DFT results

wurtzite GaN [P6$_3$mc], Mn atom occupying a Ga lattice site (Mn$_{Ga}$), neutral defect with 4 unpaired electrons / HSE (remark: from a small supercell, whose images affect the defect strongly) / manganese–nitrogen distance for the 2 closest nitrogen neighbors 1.97 Å / Mn–N stretching force constant for the 2 nearest N neighbors 5.5 eV/Å² / separation between manganese and its 3rd closest neighbouring nitrogen atom 1.97 Å / k$_{stretch}$(Mn–N) for the 3rd nearest N 4.8 eV/Å² / distance between Mn and its 4th closest N neighbour 1.99 Å / Mn–N stretching force constant for the 4th nearest N atom 4.0 eV/Å²
beta-Si3N4 [P63/m], Mn on Si's site, charge -2, 5 unpaired electrons / HSE (remark: its small supercell probably lowers the symmetry) / manganese–nitrogen distance for the 2 closest nitrogen neighbors 1.97 Å / Mn–N stretching force constant for the 2 nearest N neighbors 10.8 eV/Å² / distance from Mn to each of its 3rd to 4th closest N neighbors 1.98 Å / Mn–N stretching force constant for the 3rd to 4th nearest N atoms 9.9 eV/Å²